Calculated properties

With PBEsol, we obtain for RbCl2 (I4/mmm) a CBM effective mass of 1.23 m0.

With PBEsol, we obtain for MgPb3S4 (P4/mmm) (+3% (001) biaxial strain, out-of-plane dimension fixed) a CBM effective mass of 0.15 m0.

Calculations on AlNa2H5 (P4/mmm) (+3.6% (110) biaxial strain, out-of-plane dimension fixed) with LDA yield a CBM effective mass of 0.42 m0.

With mTASK, we obtain for C14N2H6SeS (P1) (remark: doubtful) a CBM effective mass of 0.40 m0.